First-principles data

r2SCAN+rVV10 run on wurtzite ZnO with 16.7% Na and 16.7% In on the cation sublattice, fully relaxed, single Zn32Na8In8O48 SQS (remark: the gap is narrow, which makes responses unsure) finished: average Born effective charge of O perpendicular to the c axis = -2.03 e, mean BEC of O along c = -2.09 e